According to r2SCAN, La<sub>3</sub>ScO<sub>6</sub> [R-3, #148] has a ρ of 5.62 g/cm^3, an energy relative to competing phases of 43 meV/atom and a cohesive energy of 6.99 eV atom⁻¹.

At the r2SCAN level, Zr<sub>2</sub>TiO<sub>6</sub> [Pbcn, #60] shows a magnetic moment per atom of 0.0 μ_B/atom.